Relaxed structures from a DFT study of interstitial Mo in Ga7AlAs8 (F-43m)

They can include metastable forms and reference structures, such as a clean host or a free molecule. Learned potentials proposed many of the starting structures, and made any amorphous part.

A periodic cell (Al4As32Ga28Mo, charge +4), relaxed in r2SCAN:
65
Lattice="0 11.3396 0 -11.3396 0 0 0 0 11.3396" pbc="T T T"
Ga -8.496 2.838 0.003
Ga -2.83 8.512 0.003
Al -5.687 11.32 0.002
As -1.432 1.328 1.429
As -7.116 1.384 1.403
As -4.329 4.23 1.434
As -9.912 4.273 1.394
As -7.088 7.09 1.429
As -1.393 7.096 1.394
As -9.914 9.918 1.43
As -4.285 9.891 1.402
Ga -11.215 2.839 2.823
Mo -2.841 2.824 2.843
Ga -5.843 2.857 2.814
Ga -8.497 5.664 2.83
Ga -2.822 5.796 2.829
Ga -5.677 8.499 2.844
Ga -0.004 8.513 2.831
Ga -2.806 11.165 2.804
Ga -8.506 11.33 2.846
As -9.889 7.119 4.212
As -7.092 9.912 4.249
As -9.926 1.389 4.277
As -4.259 1.413 4.254
As -1.432 4.234 4.335
As -7.118 4.265 4.285
As -4.278 7.082 4.279
As -1.404 9.892 4.285
Ga -8.506 2.82 5.678
Al -5.687 5.665 5.688
Ga -11.195 5.809 5.748
Ga -8.493 8.514 5.684
Ga -2.843 8.499 5.678
Ga -5.714 11.281 5.72
Al -0.002 11.321 5.688
Ga -2.813 2.86 5.841
As -7.089 1.415 7.091
As -1.405 1.385 7.114
As -9.914 4.237 7.088
As -4.285 4.265 7.118
As -7.085 7.092 7.086
As -1.428 7.091 7.089
As -9.914 9.921 7.085
As -4.247 9.91 7.096
Ga -5.678 2.821 8.507
Ga -0.002 2.837 8.495
Ga -8.497 5.698 8.499
Ga -2.829 5.664 8.496
Ga -11.306 8.509 8.499
Ga -5.684 8.513 8.494
Ga -8.491 11.324 8.491
Ga -2.843 11.329 8.507
As -4.277 1.388 9.925
As -9.886 1.454 9.886
As -7.088 4.239 9.917
As -1.392 4.273 9.911
As -9.917 7.088 9.918
As -4.212 7.118 9.889
As -7.086 9.922 9.914
As -1.428 9.918 9.916
Ga -2.82 2.837 11.211
Ga -5.744 5.808 11.199
Ga -11.194 11.26 11.197
Al -11.324 5.682 11.324
Ga -8.497 8.509 11.308

A periodic cell (Al4As32Ga28Mo, charge +4, atomic moments summing to 1.6 μB), relaxed in r2SCAN:
65
Lattice="0 11.3396 0 -11.3396 0 0 0 0 11.3396" pbc="T T T"
Ga -8.51 2.837 0.013
Ga -2.832 2.839 0.011
Ga -5.667 5.66 0.015
Ga -2.838 8.495 0.015
Ga -0.017 11.336 0.017
Al -5.562 0.102 0.083
Al -0.08 5.597 0.081
Ga -8.49 8.521 0.171
As -7.105 1.42 1.419
As -1.42 1.419 1.419
As -9.918 4.243 1.426
As -4.253 4.249 1.418
As -1.433 7.095 1.43
As -4.25 9.9 1.423
As -7.072 7.053 1.451
As -9.959 9.935 1.453
Ga -8.509 0.008 2.832
Ga -2.832 0.016 2.829
Ga -5.654 2.836 2.829
Ga -0.013 2.84 2.831
Ga -8.514 5.652 2.836
Ga -2.832 5.656 2.831
Ga -5.662 8.498 2.832
Ga -0.019 8.493 2.836
As -9.909 1.432 4.237
As -4.247 1.42 4.244
As -7.105 4.24 4.245
As -9.952 7.061 4.234
As -4.24 7.101 4.237
As -7.059 9.949 4.226
As -1.429 9.9 4.247
As -1.421 4.249 4.253
Ga -8.497 8.503 5.503
Ga -5.654 0.01 5.649
Al -0.085 0.101 5.558
Al -5.566 5.581 5.56
Ga -8.507 2.834 5.659
Ga -2.832 2.836 5.652
Ga -0.013 5.662 5.66
Ga -2.835 8.499 5.66
As -7.062 1.427 7.058
As -1.422 1.419 7.101
As -9.953 4.227 7.064
As -4.249 4.243 7.1
As -7.073 7.037 7.059
As -1.449 7.055 7.066
As -9.973 9.918 7.068
As -4.233 9.947 7.057
Ga -2.835 0.007 8.506
Ga -8.509 0.153 8.499
Ga -5.662 2.833 8.504
Ga -0.016 2.837 8.507
Ga -8.479 5.514 8.477
Ga -2.837 5.653 8.509
Mo -8.504 8.507 8.508
Ga -5.512 8.498 8.491
Ga -0.166 8.525 8.483
As -4.239 1.431 9.908
As -1.426 4.245 9.918
As -9.948 7.06 9.944
As -9.956 1.43 9.955
As -7.067 4.226 9.951
As -4.239 7.059 9.951
As -7.082 9.917 9.974
As -1.452 9.936 9.955

A periodic cell (Al4As32Ga28Mo, charge +2, atomic moments summing to 1.6 μB), relaxed in r2SCAN:
65
Lattice="0 11.3396 0 -11.3396 0 0 0 0 11.3396" pbc="T T T"
As -7.186 1.336 1.356
As -1.411 1.42 1.389
As -4.28 4.235 1.376
As -9.915 4.262 1.411
As -7.1 7.107 1.392
As -1.396 7.127 1.378
As -9.938 9.92 1.402
As -4.258 9.938 1.407
Ga -5.78 2.74 2.651
Ga -2.824 0.021 2.799
Ga -11.328 2.815 2.793
Ga -8.493 5.698 2.812
Ga -2.789 5.774 2.768
Ga -11.337 8.523 2.835
Ga -5.702 8.526 2.793
Ga -8.562 11.315 2.861
As -4.261 1.462 4.232
As -7.043 4.26 4.245
Mo -4.245 4.257 4.221
As -9.916 7.096 4.245
As -7.091 9.932 4.246
As -1.43 9.94 4.237
As -9.938 1.431 4.259
As -1.393 4.236 4.258
As -4.301 7.132 4.28
Ga -5.691 0.021 5.672
Ga -2.676 2.736 5.749
Ga -8.497 2.826 5.674
Ga -11.332 5.705 5.68
Al -5.764 5.824 5.743
Ga -8.52 8.53 5.668
Ga -2.816 8.528 5.68
Al -11.334 11.324 5.66
As -4.261 4.262 7.018
As -7.107 1.41 7.086
As -9.928 4.257 7.072
As -1.406 7.114 7.077
As -9.93 9.93 7.085
As -4.269 9.929 7.071
As -1.38 1.339 7.162
As -7.171 7.132 7.156
Ga -8.52 -0.001 8.502
Ga -11.33 2.848 8.509
Ga -5.69 2.828 8.469
Ga -8.559 5.668 8.535
Ga -2.824 5.701 8.463
Ga -11.336 8.519 8.505
Ga -5.682 8.527 8.508
Ga -2.885 11.316 8.535
As -9.933 1.419 9.912
As -4.281 1.431 9.916
As -7.087 4.26 9.902
As -1.437 4.262 9.896
As -9.956 7.095 9.937
As -4.258 7.088 9.898
As -7.105 9.927 9.911
As -1.426 9.924 9.917
Ga -0.002 -0.001 11.322
Ga -8.525 2.849 11.303
Ga -2.818 2.815 11.308
Ga -5.699 5.705 11.316
Al -0.01 5.657 11.328
Ga -8.52 8.514 11.319
Ga -2.852 8.521 11.318
Al -5.682 11.323 11.312

A periodic cell (Al4As32Ga28Mo), relaxed in r2SCAN:
65
Lattice="0 11.3396 0 -11.3396 0 0 0 0 11.3396" pbc="T T T"
Al -0.004 5.653 0.004
Al -5.668 11.334 0.004
As -7.123 1.391 1.401
As -1.402 1.407 1.403
As -4.237 4.248 1.368
As -9.915 4.252 1.416
As -7.089 7.09 1.405
As -1.398 7.114 1.398
As -9.92 9.918 1.42
As -4.252 9.918 1.416
Ga -11.326 2.814 2.822
Ga -5.706 2.77 2.756
Ga -8.49 5.677 2.827
Ga -2.776 5.718 2.778
Ga -11.328 8.508 2.849
Ga -5.673 8.488 2.83
Ga -2.81 11.329 2.81
Ga -8.513 11.326 2.857
As -4.229 1.37 4.228
Mo -4.221 4.237 4.223
As -1.365 4.249 4.239
As -9.921 1.412 4.263
As -7.078 4.293 4.272
As -9.913 7.085 4.254
As -4.282 7.083 4.284
As -7.083 9.912 4.251
As -1.415 9.917 4.253
Ga -8.484 2.833 5.668
Ga -2.757 2.77 5.707
Ga -11.333 5.672 5.679
Al -5.737 5.733 5.736
Ga -8.513 8.514 5.673
Ga -2.829 8.489 5.674
Ga -5.667 11.337 5.667
Al -0.004 11.334 5.668
As -7.081 1.41 7.081
As -1.401 1.391 7.124
As -9.914 4.25 7.085
As -4.273 4.295 7.078
As -7.13 7.124 7.132
As -1.404 7.09 7.09
As -9.927 9.931 7.088
As -4.251 9.913 7.084
Ga -8.499 0.001 8.499
Ga -11.327 2.844 8.509
Ga -5.666 2.833 8.483
Ga -8.52 5.67 8.522
Ga -2.826 5.677 8.49
Ga -11.332 8.507 8.507
Ga -5.673 8.515 8.514
Ga -2.855 11.325 8.515
As -9.917 1.414 9.919
As -4.262 1.412 9.922
As -7.083 4.249 9.915
As -1.416 4.251 9.916
As -9.939 7.082 9.939
As -4.253 7.084 9.914
As -7.089 9.931 9.927
As -1.419 9.918 9.922
Ga -8.508 2.844 11.328
Ga -2.821 2.814 11.327
Ga -5.678 5.671 11.335
Ga -8.507 8.506 11.333
Ga -2.85 8.508 11.328
Ga -11.331 11.332 11.332

A periodic cell (Al4As32Ga28Mo, charge +6), relaxed in r2SCAN:
65
Lattice="0 11.3396 0 -11.3396 0 0 0 0 11.3396" pbc="T T T"
Ga -8.49 2.841 0.001
Ga -2.826 8.515 0.001
Al -5.681 11.325 0.009
As -7.106 1.393 1.402
As -1.419 1.441 1.436
As -4.224 4.246 1.435
As -9.88 4.298 1.384
As -1.369 7.127 1.384
As -4.272 9.901 1.402
As -7.092 7.112 1.457
As -9.895 9.914 1.457
Ga -11.115 2.85 2.834
Ga -5.854 2.861 2.829
Ga -8.494 5.68 2.843
Ga -2.816 5.89 2.834
Ga -11.325 8.512 2.844
Ga -2.804 11.151 2.83
Ga -8.495 0.01 2.851
Mo -2.831 2.835 2.852
Ga -5.655 8.512 2.851
As -4.223 1.442 4.246
As -1.418 4.249 4.245
As -9.894 7.111 4.241
As -7.094 9.911 4.241
As -9.902 1.386 4.299
As -7.107 4.287 4.294
As -4.281 7.103 4.299
As -1.378 9.897 4.295
Ga -8.495 2.834 5.674
Al -5.681 5.679 5.701
Ga -8.493 8.513 5.709
Ga -2.832 8.511 5.674
Al -11.326 11.325 5.7
Ga -11.17 5.835 5.835
Ga -2.803 2.86 5.878
Ga -5.828 11.178 5.851
As -7.096 1.446 7.115
As -1.379 1.39 7.127
As -9.893 4.231 7.11
As -4.274 4.286 7.125
As -7.076 7.097 7.095
As -1.434 7.114 7.11
As -9.909 9.93 7.095
As -4.22 9.909 7.115
Ga -2.832 0.01 8.513
Ga -11.325 2.843 8.51
Ga -5.656 2.835 8.512
Ga -8.492 5.719 8.508
Ga -2.824 5.682 8.509
Ga -11.286 8.514 8.509
Ga -5.689 8.513 8.512
Ga -8.493 11.318 8.512
As -9.894 1.446 9.911
As -4.282 1.384 9.92
As -7.093 4.232 9.909
As -1.366 4.301 9.899
As -9.907 7.098 9.93
As -4.221 7.111 9.911
As -7.077 9.929 9.93
As -1.434 9.913 9.91
Ga -2.815 2.849 11.13
Ga -5.82 5.84 11.185
Ga -11.165 11.187 11.184
Al -11.31 5.696 11.329
Ga -8.491 8.515 11.313

A periodic cell (Al4As32Ga28Mo, charge +1, atomic moments summing to 0.8 μB), relaxed in r2SCAN:
65
Lattice="0 11.3396 0 -11.3396 0 0 0 0 11.3396" pbc="T T T"
As -7.166 1.351 1.365
As -1.412 1.423 1.39
As -4.278 4.238 1.366
As -9.922 4.259 1.399
As -7.099 7.109 1.398
As -1.404 7.115 1.385
As -9.937 9.92 1.407
As -4.257 9.938 1.413
Ga -5.804 2.794 2.679
Ga -2.829 0.032 2.81
Ga -11.333 2.827 2.799
Ga -8.509 5.694 2.801
Ga -2.792 5.74 2.773
Ga -5.691 8.52 2.811
Ga -0.004 8.518 2.836
Ga -8.552 11.324 2.856
As -4.248 1.486 4.228
Mo -4.233 4.231 4.211
As -7.097 4.27 4.238
As -9.923 7.095 4.244
As -7.09 9.937 4.247
As -1.433 9.938 4.238
As -9.941 1.43 4.255
As -1.383 4.238 4.255
As -4.293 7.118 4.275
Ga -5.68 0.047 5.656
Ga -8.509 2.835 5.671
Al -5.737 5.734 5.713
Ga -0.001 5.691 5.678
Ga -8.51 8.518 5.666
Ga -2.827 8.52 5.674
Al -11.338 11.326 5.656
Ga -2.694 2.793 5.779
As -7.104 1.425 7.084
As -1.384 1.352 7.147
As -9.932 4.257 7.079
As -4.258 4.268 7.069
As -7.135 7.105 7.116
As -1.413 7.109 7.08
As -9.927 9.927 7.079
As -4.272 9.934 7.064
Ga -8.512 -0.001 8.494
Ga -11.33 2.845 8.509
Ga -5.688 2.835 8.485
Ga -8.54 5.674 8.516
Ga -2.825 5.695 8.482
Ga -5.683 8.516 8.493
Ga 0 8.519 8.503
Ga -2.883 11.322 8.522
As -9.929 1.412 9.91
As -4.274 1.429 9.919
As -7.098 4.258 9.907
As -1.427 4.26 9.9
As -9.947 7.093 9.928
As -4.264 7.091 9.905
As -7.097 9.926 9.907
As -1.432 9.925 9.917
Ga -8.525 2.844 11.307
Ga -2.823 2.828 11.314
Ga -5.702 5.689 11.324
Al -0.009 5.659 11.324
Ga -8.517 8.516 11.319
Ga -2.856 8.516 11.325
Al -5.676 11.326 11.317
Ga -0.005 11.338 11.325

A periodic cell (Al4As32Ga28Mo, charge +3, atomic moments summing to 2.5 μB), relaxed in r2SCAN:
65
Lattice="0 11.3396 0 -11.3396 0 0 0 0 11.3396" pbc="T T T"
As -7.184 1.348 1.338
As -1.351 7.185 1.321
As -1.409 1.412 1.39
As -9.924 4.265 1.41
As -4.264 4.253 1.421
As -7.103 7.111 1.391
As -9.922 9.934 1.398
As -4.262 9.925 1.412
Ga -5.806 2.714 2.688
Ga -2.709 5.822 2.695
Ga -11.331 2.812 2.785
Ga -8.51 5.712 2.792
Ga -11.319 8.547 2.832
Ga -5.703 8.513 2.8
Ga -2.809 11.337 2.783
Ga -8.548 11.329 2.851
As -4.26 1.425 4.241
Mo -4.244 4.234 4.221
As -7.07 4.265 4.248
As -1.432 4.252 4.242
As -9.928 7.093 4.239
As -7.098 9.922 4.245
As -1.438 9.927 4.24
As -9.943 1.431 4.256
As -4.281 7.058 4.262
Ga -8.51 2.813 5.687
Ga -11.336 5.708 5.686
Ga -8.541 8.536 5.665
Ga -2.816 8.509 5.686
Al -11.335 11.317 5.654
Ga -5.711 11.337 5.687
Ga -2.703 2.718 5.78
Al -5.8 5.787 5.782
As -4.266 4.263 7.047
As -7.108 1.408 7.093
As -9.932 4.257 7.072
As -1.407 7.108 7.088
As -9.935 9.935 7.089
As -4.266 9.922 7.071
As -1.363 1.345 7.159
As -7.173 7.158 7.153
Ga -5.702 2.818 8.493
Ga -11.328 2.855 8.518
Ga -8.547 5.673 8.522
Ga -2.818 5.712 8.489
Ga -11.333 8.519 8.504
Ga -5.679 8.535 8.516
Ga -8.521 11.336 8.506
Ga -2.878 11.328 8.522
As -9.934 1.417 9.909
As -4.274 1.432 9.925
As -7.091 4.263 9.909
As -1.439 4.264 9.905
As -9.939 7.098 9.922
As -4.265 7.088 9.908
As -7.102 9.932 9.914
As -1.418 9.942 9.899
Ga -2.81 2.814 11.32
Ga -8.54 2.857 11.295
Al -11.33 5.661 11.306
Ga -5.706 5.706 11.324
Ga -8.517 8.519 11.314
Ga -2.858 8.552 11.285
Ga -11.336 11.338 11.319
Al -5.676 11.319 11.314

A periodic cell (Al4As32Ga28Mo, charge +5, atomic moments summing to 0.8 μB), relaxed in r2SCAN:
65
Lattice="0 11.3396 0 -11.3396 0 0 0 0 11.3396" pbc="T T T"
Ga -8.498 2.833 -0.001
Ga -2.833 8.508 -0.001
Al -5.688 11.317 0.002
As -7.113 1.384 1.399
As -1.425 1.383 1.423
As -4.282 4.241 1.422
As -9.9 4.28 1.386
As -7.097 7.098 1.439
As -1.386 7.106 1.386
As -9.908 9.91 1.44
As -4.282 9.891 1.4
Ga -11.162 2.836 2.829
Mo -2.839 2.827 2.841
Ga -5.84 2.854 2.813
Ga -8.498 5.667 2.834
Ga -2.828 5.843 2.83
Ga -5.673 8.504 2.845
Ga 0.001 8.507 2.834
Ga -2.812 11.165 2.812
Ga -8.501 11.334 2.844
As -9.895 7.11 4.225
As -7.097 9.909 4.244
As -9.915 1.379 4.288
As -4.265 1.401 4.264
As -1.422 4.243 4.284
As -7.114 4.267 4.282
As -4.286 7.091 4.287
As -1.4 9.892 4.282
Ga -8.502 2.823 5.673
Al -5.688 5.664 5.689
Ga -8.494 8.511 5.692
Ga -2.843 8.503 5.674
Al -0.002 11.316 5.689
Ga -2.812 2.854 5.84
Ga -11.187 5.82 5.793
Ga -5.756 11.251 5.758
As -7.099 1.423 7.099
As -1.399 1.385 7.113
As -9.908 4.228 7.097
As -4.281 4.267 7.114
As -7.085 7.087 7.085
As -1.438 7.099 7.099
As -9.918 9.921 7.085
As -4.244 9.908 7.098
Ga -5.672 2.823 8.502
Ga 0.001 2.833 8.499
Ga -8.498 5.704 8.5
Ga -2.834 5.668 8.499
Ga -11.3 8.508 8.501
Ga -5.692 8.511 8.495
Ga -8.495 11.314 8.497
Ga -2.843 11.334 8.502
As -9.895 1.442 9.896
As -4.287 1.379 9.915
As -7.096 4.228 9.909
As -1.386 4.281 9.9
As -9.919 7.085 9.92
As -4.225 7.111 9.896
As -7.085 9.92 9.92
As -1.438 9.91 9.908
Ga -2.828 2.836 11.161
Ga -5.79 5.82 11.188
Ga -11.186 11.215 11.188
Al -11.324 5.683 11.324
Ga -8.5 8.507 11.303

A periodic cell (Al4As32Ga28Mo, charge +3, atomic moments summing to 2.5 μB), relaxed in r2SCAN:
65
Lattice="0 11.3396 0 -11.3396 0 0 0 0 11.3396" pbc="T T T"
Al -11.333 5.63 0.009
Al -5.693 11.33 0
As -9.848 9.993 1.332
As -7.099 1.407 1.411
As -1.425 1.411 1.43
As -9.917 4.236 1.406
As -4.353 4.152 1.357
As -7.099 7.08 1.43
As -1.437 7.07 1.444
As -4.269 9.926 1.409
Ga -2.978 5.529 2.706
Ga -11.202 8.625 2.707
Ga -2.873 -0.001 2.811
Ga -11.308 2.825 2.809
Ga -8.505 5.627 2.811
Ga -5.673 8.522 2.811
Ga -8.489 0.021 2.851
Ga -5.72 2.788 2.869
As -9.948 1.399 4.261
As -4.261 1.4 4.267
As -7.105 4.243 4.267
As -1.433 4.252 4.255
As -9.951 7.062 4.267
As -4.249 7.072 4.264
Mo -1.431 7.077 4.253
As -7.098 9.902 4.253
As -1.434 9.893 4.26
Ga -5.713 0.009 5.668
Ga -8.501 2.795 5.663
Ga -2.877 2.824 5.707
Al -5.687 5.632 5.702
Ga -8.509 8.521 5.703
Al -11.329 11.324 5.703
Ga -11.232 5.531 5.805
Ga -2.963 8.631 5.808
As -7.098 1.411 7.1
As -1.436 1.399 7.083
As -4.284 4.229 7.102
As -7.106 7.069 7.086
As -1.434 7.074 7.084
As -9.917 9.925 7.099
As -9.877 4.155 7.176
As -4.352 9.974 7.178
Ga -8.507 0 8.511
Ga -2.841 0.014 8.534
Ga -5.681 2.812 8.519
Ga -0.045 2.787 8.543
Ga -2.883 5.62 8.511
Ga -8.498 5.668 8.532
Ga -11.31 8.522 8.509
Ga -5.717 8.462 8.541
As -9.926 1.407 9.928
As -4.277 1.396 9.932
As -7.098 4.232 9.921
As -1.437 4.247 9.933
As -9.949 7.066 9.929
As -4.262 7.064 9.934
As -7.099 9.921 9.92
As -1.428 9.899 9.921
Ga -0.03 0.015 11.313
Ga -8.505 2.821 11.334
Ga -2.841 2.793 11.317
Ga -5.715 5.665 11.325
Ga -8.488 8.475 11.302
Ga -2.874 8.521 11.338

A periodic cell (Al4As32Ga28Mo, charge +1, atomic moments summing to 0.8 μB), relaxed in r2SCAN:
65
Lattice="0 11.3396 0 -11.3396 0 0 0 0 11.3396" pbc="T T T"
Al -5.693 0.013 0
Ga -0.018 0.002 0.006
Ga -8.506 2.836 0.002
Ga -5.676 5.677 0.002
As -7.1 1.423 1.425
As -1.421 1.434 1.429
As -4.298 4.208 1.408
As -9.921 4.258 1.404
As -7.095 7.092 1.423
As -1.431 7.092 1.361
As -4.271 9.947 1.405
As -9.893 9.952 1.405
Ga -2.949 5.668 2.737
Ga -2.87 0.02 2.819
Ga -11.327 2.867 2.83
Ga -8.525 5.664 2.828
Ga -5.682 8.542 2.812
Ga -11.31 8.577 2.767
Ga -8.504 0.026 2.861
Ga -5.71 2.829 2.867
Mo -1.427 7.104 4.248
As -9.942 1.431 4.264
As -4.26 1.433 4.263
As -7.114 4.263 4.265
As -1.391 4.305 4.276
As -9.941 7.056 4.295
As -4.329 7.098 4.261
As -7.096 9.928 4.261
As -1.426 9.99 4.258
Al -11.338 0.018 5.697
Ga -5.678 0.011 5.673
Ga -8.492 2.812 5.671
Ga -2.848 2.874 5.676
Al -5.701 5.659 5.696
Ga -8.522 8.52 5.686
Ga -2.952 8.627 5.68
Ga -11.195 5.544 5.8
As -1.39 7.078 7.036
As -7.082 1.414 7.1
As -1.435 1.433 7.084
As -4.275 4.26 7.091
As -7.114 7.087 7.095
As -9.922 9.945 7.09
As -4.301 9.95 7.146
As -9.858 4.161 7.196
Ga -8.509 0.008 8.512
Ga -2.838 0.026 8.519
Ga -5.669 2.836 8.512
Ga -2.845 5.677 8.472
Ga -11.328 8.519 8.483
Ga -5.71 8.49 8.525
Ga -0.042 2.803 8.553
Ga -8.492 5.681 8.551
As -9.929 1.407 9.944
As -4.266 1.421 9.935
As -7.078 4.249 9.939
As -1.437 4.271 9.921
As -9.943 7.091 9.926
As -4.259 7.087 9.915
As -7.102 9.93 9.93
As -1.424 9.923 9.913
Ga -2.835 2.833 11.332
Al -11.338 5.655 11.335
Ga -8.506 8.497 11.33
Ga -2.872 8.535 11.328

A periodic cell (Al4As32Ga28Mo), relaxed in r2SCAN:
65
Lattice="0 11.3396 0 -11.3396 0 0 0 0 11.3396" pbc="T T T"
Al -5.637 0.013 0.005
Ga -8.479 2.842 0.01
Ga -2.811 2.838 0.002
Al -11.319 5.673 0.001
Ga -5.668 5.653 0.025
Ga -2.806 8.51 0.008
Ga -11.335 11.318 0.025
As -7.068 1.416 1.418
As -1.403 1.416 1.426
As -4.232 4.246 1.427
As -9.907 4.256 1.416
As -7.071 7.09 1.422
As -1.393 7.086 1.417
As -9.897 9.914 1.421
As -4.232 9.922 1.415
Ga -8.502 0.011 2.839
Ga -11.323 2.841 2.834
Ga -5.668 2.84 2.835
Ga -8.483 5.662 2.83
Ga -2.811 5.671 2.834
Ga -11.329 8.51 2.833
Ga -5.639 8.492 2.837
Ga -2.814 11.326 2.834
As -9.916 1.424 4.25
As -4.218 1.435 4.24
As -9.943 7.047 4.237
As -4.227 7.078 4.25
As -7.066 9.924 4.216
As -1.403 4.25 4.258
As -7.069 4.258 4.258
As -1.396 9.925 4.256
Ga -5.604 0.051 5.63
Ga -8.534 8.447 5.585
Al -11.319 0.011 5.662
Ga -8.504 2.837 5.662
Ga -2.812 2.838 5.687
Ga -11.337 5.652 5.698
Al -5.636 5.67 5.66
Ga -2.816 8.491 5.662
As -1.395 1.415 7.089
As -7.071 1.46 7.094
As -9.897 4.257 7.1
As -4.232 4.257 7.09
As -7.04 7.065 7.067
As -1.397 7.093 7.096
As -9.921 9.945 7.066
Mo -7.06 9.929 7.085
As -4.193 9.925 7.089
Ga -2.816 0.011 8.524
Ga -11.33 2.843 8.501
Ga -5.638 2.838 8.524
Ga -8.479 5.694 8.51
Ga -2.807 5.664 8.503
Ga -11.298 8.509 8.506
Ga -8.541 0.087 8.564
Ga -5.562 8.453 8.564
As -4.228 1.423 9.937
As -7.07 4.255 9.926
As -1.393 4.256 9.928
As -9.905 7.087 9.929
As -7.044 9.948 9.948
As -1.395 9.92 9.923
As -9.944 1.44 9.966
As -4.212 7.047 9.966
Ga -8.48 8.504 11.323

A periodic cell (Al4As32Ga28Mo, charge +3, atomic moments summing to 2.5 μB), relaxed in r2SCAN:
65
Lattice="0 11.3396 0 -11.3396 0 0 0 0 11.3396" pbc="T T T"
Ga -5.662 5.699 0.003
Ga -2.895 8.482 0.013
Mo -9.951 1.426 1.409
As -7.128 1.416 1.416
As -1.425 1.424 1.407
As -9.946 4.237 1.417
As -4.265 4.246 1.399
As -7.114 7.095 1.403
As -1.442 7.086 1.408
As -9.945 9.93 1.41
As -4.278 9.939 1.414
Ga -5.684 2.871 2.846
Ga -2.893 5.705 2.818
Ga -5.664 8.486 2.816
Ga -8.491 5.68 2.852
Ga -0.062 8.501 2.852
Ga -8.397 11.211 2.945
Ga -2.851 11.314 2.854
Ga -0.145 2.974 2.959
As -9.946 1.411 4.231
As -4.281 1.413 4.232
As -9.952 7.084 4.235
As -7.092 4.268 4.251
As -1.528 4.324 4.326
As -4.281 7.091 4.258
As -7.042 9.845 4.326
As -1.451 9.911 4.26
Ga -5.664 0.008 5.688
Ga -2.893 2.811 5.688
Ga -8.497 2.868 5.655
Al -5.688 5.681 5.669
Ga -0.009 5.691 5.686
Ga -8.554 8.48 5.687
Ga -2.863 8.497 5.668
Al -0.053 11.314 5.667
As -7.116 1.421 7.072
As -1.44 1.416 7.082
As -9.944 4.243 7.079
As -4.27 4.269 7.072
As -7.098 7.102 7.073
As -1.441 7.09 7.077
As -9.945 9.935 7.082
As -4.267 9.918 7.08
Ga -2.885 0.018 8.481
Ga -5.659 2.829 8.458
Ga -0.058 2.867 8.491
Ga -8.545 5.716 8.455
Ga -2.857 5.68 8.484
Ga -5.677 8.504 8.486
Ga -0.007 8.485 8.472
Ga -8.493 11.315 8.492
As -7.03 4.345 9.821
As -1.521 9.841 9.848
As -9.955 1.413 9.931
As -4.284 1.421 9.922
As -1.442 4.277 9.899
As -9.951 7.087 9.923
As -4.272 7.087 9.902
As -7.089 9.917 9.897
Ga -8.39 2.97 11.186
Ga -0.146 11.208 11.208
Ga -2.852 2.869 11.28
Al -0.047 5.673 11.314
Ga -8.494 8.504 11.284
Al -5.694 11.317 11.309

A periodic cell (Al4As32Ga28Mo, charge +2, atomic moments summing to 1.6 μB), relaxed in r2SCAN:
65
Lattice="0 11.3396 0 -11.3396 0 0 0 0 11.3396" pbc="T T T"
Ga -5.646 5.68 0.024
Ga -2.852 8.469 0.049
Mo -9.898 1.428 1.431
As -1.35 1.424 1.43
As -4.223 4.247 1.423
As -7.074 7.103 1.429
As -1.394 7.087 1.438
As -4.229 9.936 1.437
As -9.906 9.967 1.434
As -7.032 1.395 1.45
As -9.925 4.297 1.452
Ga -2.84 5.695 2.843
Ga -5.622 8.49 2.842
Ga -5.637 2.861 2.866
Ga -0.076 3.013 2.945
Ga -8.455 5.685 2.875
Ga -0.006 8.524 2.861
Ga -8.315 11.233 2.94
Ga -2.795 11.329 2.861
As -9.912 1.404 4.218
As -4.233 1.411 4.259
As -7.051 4.265 4.267
As -1.488 4.304 4.35
As -9.914 7.09 4.257
As -4.245 7.08 4.278
As -1.414 9.914 4.278
As -7.019 9.832 4.351
Ga -8.472 2.847 5.647
Ga -5.631 0.001 5.698
Ga -2.853 2.802 5.725
Ga -11.321 5.692 5.701
Al -5.651 5.67 5.696
Ga -8.517 8.462 5.725
Ga -2.83 8.497 5.682
Al -0.001 11.323 5.669
As -7.072 1.421 7.083
As -1.392 1.409 7.101
As -9.901 4.247 7.082
As -4.244 4.255 7.109
As -7.065 7.077 7.112
As -1.409 7.092 7.1
As -9.911 9.93 7.097
As -4.235 9.915 7.101
Ga -2.838 0.008 8.5
Ga -5.642 2.824 8.508
Ga -0.012 2.87 8.497
Ga -8.504 5.684 8.508
Ga -2.828 5.678 8.509
Ga -11.315 8.491 8.499
Ga -5.648 8.5 8.511
Ga -8.455 11.312 8.495
As -9.927 1.397 9.888
As -4.231 1.415 9.945
As -7.043 4.285 9.903
As -1.405 4.274 9.917
As -9.91 7.096 9.945
As -4.245 7.082 9.934
As -1.483 9.843 9.889
As -7.054 9.922 9.92
Ga -0.072 11.252 11.181
Ga -8.426 2.898 11.279
Ga -2.796 2.854 11.324
Al -0.009 5.681 11.332
Ga -8.468 8.524 11.327
Al -5.644 11.315 11.333
